Computed values

| Compound | Space group | Theory | Result |
|---|---|---|---|
| triclinic La4O4(SeO3)Se | P-1, #2 | DFT (r2SCAN) | mass density 5.91 g/cm^3; E_hull (compound itself excluded from the hull) 30 meV per atom; crystal binding energy relative to isolated atoms 6.11 eV/atom |
| hexagonal Ta5Ga3C | P6_3/mcm, #193 | DFT (r2SCAN) | shear modulus 135 GPa; elastic modulus 333 GPa |
| tetragonal IrPdPt | P4/nmm, #129 | r2SCAN+rVV10 | mean atomic volume 15 A^3/atom |
| Li3LaTi2Nb2O12 | R3 | hybrid DFT (HSE06) | ion-clamped dielectric constant 5.05; lowest optical phonon frequency at Γ 71 cm⁻¹; highest phonon frequency at Γ with the non-analytical term correction 870 cm⁻¹ |